Computed values

- LiLa$_2$O$_3$H (010) surface (space group Immm, no. 71), 3.7 Å thick film: BLYP+D3 calculated E$_g$^dir 3.817 eV
- Ca2MnBiO6 (space group C2/m): DFT-r2SCAN (remark: not the ground state) average volume per atom 12.4 Å³ per atom
- La$_6$Pd$_9$Au$_3$Si$_2$Sb$_{10}$ (space group C222, no. 21), closely spaced dopants: DFT-r2SCAN electronic DOS in a window of about ±0.4 eV centered on the Fermi energy 0.342 states/eV per atom
- Ag8In2Ga (space group C2/m): DFT-r2SCAN density ρ 9.747 g/cm³, average nearest-neighbor distance 2.887 Å, lattice constant a 9.382 Å, unit cell dimension b 4.066 Å, lattice parameter c 10.78 Å, cell angle beta (conventional cell) 105.6 °
- ScGe (scandium monogermanide) (space group C2/c, no. 15), substitutional tin on the germanium site, 1 out of 14: DFT-HSE06 (remark: doubtful: it includes the strain energy of another functional's geometry) ΔE$_{sub}$ 0.73 eV
- KNi2Sb2P2 (space group Immm): DFT (LDA) electronic DOS in a window of about ±0.2 eV centered on the Fermi energy 0.425 states/eV per atom
- Ta$_8$Sn (100) surface (space group I4/mmm, no. 139), 14.7 Å thick film: DFT-r2SCAN average nearest-neighbor distance 2.805 Å, distance between the top and bottom atomic planes of the slab 12.91 Å, minimum nearest-neighbour distance 2.665 Å
- SnS$_2$ (tin disulfide) (space group I$\bar{4}$2d, no. 122), (110) surface plane, 10.1 Å thick film: DFT-r2SCAN specific surface energy 0.60 J/m²
- SrLaPt$_2$P$_2$ (space group P$\bar{3}$m1, no. 164), neutral lanthanum vacancy defect, supercell size: 24 atoms: MS1 electronic DOS in a window of about ±0.4 eV centered on the Fermi energy 0.575 states/eV per atom
- TiMn$_2$ (space group Fd$\bar{3}$m, no. 227), substitutional magnesium on the manganese site, 1 out of 16: DFT-PBEsol ΔE$_{sub}$ 2.01 eV
- Ba2CuAuO4 (space group P4/mmm), neutral Cu interstitial, 32-atom cell, from the pure elements: BEEF-vdW (remark: doubtful: it includes the strain energy of another functional's geometry) E$_{form}$ 0.47 eV
- ordered AlAs$_{0.4}$Sb$_{0.6}$ (space group Cm, no. 8), substitutional tin on the antimony site (site 2 of 2), 1 out of 9: DFT-HSE06 calculated energy gap between occupied and unoccupied states 0.000 eV
- V$_2$WB$_6$ (space group P6/mmm, no. 191): MACE-MPA-0 (machine-learned potential) average volume per atom 8.1 Å³ per atom
- MnCo$_5$ (110) surface (space group P4/mmm, no. 123), 10.3 Å thick film: DFT-HSE06 (remark: doubtful) vacuum work function 4.11 eV
- PrMnGe (space group P4/nmm), (100) surface, 4.0 Å film: DFT-PBEsol specific surface energy 1.48 J/m²
- AlB2-type niobium diboride (space group P6/mmm, no. 191), substitutional magnesium on the niobium site, 1 out of 8: DFT-PBEsol ΔE$_{sub}$ 1.32 eV
- Ti$_3$Pd$_2$ (110) surface (space group P4/mmm, no. 123), 8.0 Å thick film: DFT-PBEsol (remark: doubtful: two programs disagree under PBEsol) largest local spin magnetic moment μ$_{spin}$ 0.000 μ_B
- RbNa$_2$AuO$_2$ (100) surface (space group Pnnm, no. 58), 11.2 Å thick film: DFT-r2SCAN electron affinity 1.71 eV
- Ti$_4$C$_3$N (space group Pm$\bar{3}$m, no. 221), substitutional phosphorus on the nitrogen site, 1 out of 4: DFT-r2SCAN lattice constant a 4.358 Å, average of the 6 shortest interatomic distances from the doping site 2.309 Å, lattice volume change on a per-atom basis 3.633 %
- In2ZrTe3 (space group C2/m), (010) surface, 12.8 Å film: DFT (LDA) specific surface energy 0.67 J/m²
- La$_2$Si$_2$O$_7$ (lanthanum disilicate) (space group C2/m, no. 12), (110) surface plane, 11.4 Å thick film: r2SCAN+D4 VBM depth below vacuum 5.61 eV
- ZrTi2TaN4 (space group P2/m), Sn substituting for Zr, 1 in 4: DFT-r2SCAN ΔE$_{sub}$ 6.48 eV
- Ag$_2$SnSe$_3$ (space group Fdd2, no. 43): HISS (remark: doubtful) calculated maximum bandgap in the neighbourhood of the Fermi energy 0.632 eV [measured: Ag2SnSe3 (phase not stated): band gap 0.81 eV (293 K, photoelectric measurements)]
- Fe$_5$Sn (space group P$\bar{3}$m1, no. 164): DFT-HSE06 (remark: doubtful: it includes the strain energy of another functional's geometry) ΔE$_f$ 0.00 eV atom⁻¹
- TiV3S8 (space group Immm): optB86b-vdW+SOC electronic DOS in a window of about ±0.4 eV centered on the Fermi energy 0.705 states/eV per atom
- Ag$_6$SiSO$_8$ (space group I4$_1$/amd, no. 141), substitutional tantalum on the silver site (5-fold site), 1 out of 12: DFT-PBEsol ΔE$_{sub}$ -2.31 eV
- AgCuTl$_2$Cl$_6$ (space group I4/mmm, no. 139): DFT-PBEsol electronic DOS in a window of about ±0.4 eV centered on the Fermi energy 0.225 states/eV per atom
- erbium nickel germanide ErNi2Ge2 (space group I4/mmm, no. 139), (100) facet, thickness t = 4.0 Å: DFT-PBEsol (remark: doubtful) electronic DOS in a window of about ±0.2 eV centered on the Fermi energy 1.891 states/eV per atom, near-E$_F$ spin polarization -58.66 %
- Ti$_3$InS$_6$ (space group R$\bar{3}$, no. 148), substitutional aluminum on the indium site, 1 out of 4: DFT-r2SCAN (remark: doubtful) ΔE$_{sub}$ 0.47 eV
- Ta$_2$NbAsP$_2$ (space group Amm2, no. 38): PBEsol+DMFT long-time d-shell moment in the paramagnet (maximum over sites) 0.058 μ_B, largest unscreened (instantaneous) d-shell local moment 1.715 μ_B, quasiparticle mass enhancement factor m*/m$_b$ 1.030
- RbIn$_5$S$_8$ (space group C2/m, no. 12), substitutional phosphorus on the sulfur site (site 4 of 4), 1 out of 16: DD-r2SCANH calculated energy gap between occupied and unoccupied states 1.388 eV, net spin magnetic moment per cell 1 μ_B, largest local spin magnetic moment μ$_{spin}$ 0.443 μ_B
- Ti4MoBi (space group C2/m), (010) surface, 6.8 Å film: r2SCAN+SOC vacuum work function 3.41 eV